DFT results

We ran LDA on D019 Ti3Sn (remark: doubtful: the average over energy may be far from the value at the Fermi level itself, and can even change the other way) and found that its density of states within about 0.2 eV of the Fermi level is 1.130 states/eV per atom.

We ran sX-LDA on Na8Mo2N4SO3 [P1] and found that its calculated band gap is 2.9 eV.

We ran MS1 on Ca2AgAuAs2 [Amm2, #38] (remark: doubtful: it includes the strain energy of another functional's geometry) and found that its energy relative to the P-6m2 order is 2.560 meV/atom.

We ran PET-OMat-S (machine-learned potential) on Cu3Au-type PtNi3 (uniaxial strain ∥ [110]: +3%) and found that its energy relative to the unstrained cell is 7.095 meV/atom and its uniaxial stress, positive in tension is 5.820 GPa.

We ran GGA-PBEsol on Fe3Cu4 [R3, #146] (+4.5% biaxial strain in (10-10), no Poisson relaxation) and found that its mean distance to the nearest neighbour is 2.484 Å, its shortest distance from Cu to its first shell of neighbours is 2.502 Å and its longest distance from Cu to its first shell of neighbours is 2.651 Å.

We ran HSE06+D3(BJ) on Si2C3 [Imma, #74] ((010) in-plane biaxial strain of +2.4%) and found that its energy relative to the unstrained cell is 25.20 meV/atom and its mean in-plane stress, positive in tension is 15.49 GPa.

When Zn2SSe [Cm, #8] is calculated with GGA-PBEsol, the volume is 21 Å³ per atom.

We ran N12 on Cs2SeI6 [Fm-3m, #225] and found that its volume is 44 Å³ per atom.